{"compound": "Ca7Rh20B14", "space_group": "Fmmm, #69", "method": "DFT (r2SCAN)", "E_f [eV/atom]": -0.69}
{"compound": "PtAlGe", "space_group": "F-43m", "method": "DFT (r2SCAN)", "mass density [g/cm3]": 9.40, "decomposition energy (negative if stable) [meV/atom]": 55, "atomization energy per atom [eV/atom]": 5.07, "electronic density of states at the Fermi level N(E_F) [per eV per atom]": 0.34}
{"compound": "Ti10O13", "space_group": "C2/m, #12", "method": "DFT (r2SCAN)", "mass density [g/cm3]": 4.98, "decomposition energy (negative if stable) [meV/atom]": 43, "atomization energy per atom [eV/atom]": 6.64, "electronic density of states at the Fermi level N(E_F) [per eV per atom]": 0.35}
{"compound": "wallisite (TlPbCuAs2S5)", "system": "(1 1 0)-oriented surface", "method": "DFT (r2SCAN)", "remark": "perhaps lowered by a distortion", "E_surf [J m⁻²]": 0.21}